We ran PET-OMAD-S (machine-learned potential) on FeB-type TiSi (Pnma) (+3% shear strain between [010] and [001]) and found that its elastic strain energy is 3.533 meV atom⁻¹ and its τ is 2.605 GPa.
When tetragonal Hf5Ir4Mo (P4/mmm) is calculated with HSE06 hybrid DFT, the E_f is -0.86 eV per atom.
We ran SCAN+rVV10 on ScPt6Ag (P4/mmm) and found that its E_f is -0.61 eV per atom.
We ran r²SCAN+rVV10 on Fe3SiTe2 (P63/mmc) and found that its volume per atom is 18.8 Å^3/atom.
We ran DFT-LDA on CoN (F-43m) and found that its mean density of states in a window of roughly ±0.2 eV centred on EF is 0.716 states/eV per atom and its avg. Fermi velocity vF is 5.012 10⁵ m/s.
When orthorhombic CoNiZr (Cmcm) (cell parameters taken from TaCoNi) is calculated with HSE06 hybrid DFT, the mean density of states in a window of roughly ±0.2 eV centred on EF is 0.495 states/eV per atom, the modulus of rigidity (Hill average) is 71.08 GPa, the VRH-averaged elastic modulus E is 195.4 GPa, the Poisson's ratio (Voigt–Reuss–Hill average) is 0.375, the longitudinal sound speed in the polycrystalline material is 6.232 km/s and the polycrystalline shear wave velocity is 2.789 km/s.
We ran DFT (PBEsol) on orthorhombic Cd5MgTe6 (C222) and found that its volume per atom is 34.1 Å^3/atom.
We ran evGW0@r²SCAN on orthorhombic C2Cl4N3P (Cmcm) (pressurized to 1 GPa) and found that its calculated energy gap is 6.47 eV.
We ran MACE-MPA-0 (machine-learned potential) on rhombohedral GeSc4Se8Sn (R3m) and found that its volume per atom is 27.0 Å^3/atom.
When tetragonal AgGeInSe4 (I-4) is calculated with DFT-LDA (remark: doubtful: it includes the strain energy of another functional's geometry), the E_f is -0.29 eV per atom.
We ran DFT-LDA on OsCl2F6 (R-3) and found that its volume per atom is 14.7 Å^3/atom.
We ran r2SCAN meta-GGA on monoclinic InNbO8P2 (C2/m) (pressurized to 9 GPa) and found that its onset of the high-absorption region (α ≥ 10/μm) is 0.785 eV, its real part of the complex refractive index at 193 nm is 1.670 and its 193 nm extinction coefficient is 0.750.